Calculated properties

We ran one-shot HSE06 on r2SCAN+rVV10 orbitals and geometries on a vacuum-separated ZrO2 (010) slab containing 6 cation planes and constructed from the non-centrosymmetric orthorhombic structure (space group Pca2_1) (polar axis ∥ c, double-sided H2O adsorption at 2 per 27 Å² per face) (remark: the same calculation in r2SCAN+rVV10 missed its lab check) and found that its surface energy σ (mean of both faces, relative to the crystal and free H2O at 0 K) is -0.05 J/m² and its [E(slab + n H2O) − E(bare slab) − n E(H2O)]/n is -1.506 eV. When a vacuum-separated Hf0.5Zr0.5O2 (001) slab containing 12 cation planes and constructed from the non-centrosymmetric orthorhombic structure (space group Pca2_1) (polar axis [001], Hf planes alternating with Zr planes, 1×2 cell, 1 × (O²⁻ adsorbed on the + face, O²⁻ removed from the − face) per 53 Å² cell) is calculated with one-shot HSE06 on r2SCAN+rVV10 orbitals and geometries (remark: not checked against measurements), the surface energy σ (mean of both faces) is 1.80 J/m², the relative energy ΔE referenced to monoclinic P21/c bulk is 314.0 meV per cation and the relative energy of the parent bulk polymorph, referenced to bulk monoclinic P21/c is 66.7 meV per cation. We ran LDA on r2SCAN+rVV10 geometries on a vacuum-separated HfO2 (111) slab containing 5 cation planes and constructed from the non-centrosymmetric orthorhombic structure (space group Pca2_1) (polar axis ∥ c, biaxial strain ε = -3%, 1 × (OH⁻ on the +P face, H⁺ on the −P face) added per 42 Å² surface cell) (remark: not checked against measurements) and found that its surface energy σ (mean of both faces, relative to the equally strained crystal and free H2O at 0 K) is 0.98 J/m², its energy relative to the bulk monoclinic (P21/c) phase without strain and free H2O at 0 K is 349.1 meV per cation and its excess energy of the equally strained parent bulk over the zero-strain bulk monoclinic polymorph (P21/c) is 91.7 meV per cation.